Calculated properties

hybrid DFT (HSE06) gives BiCaCl2O4P [P-1, No. 2] a calculated VBM–CBM gap of 4.49 eV.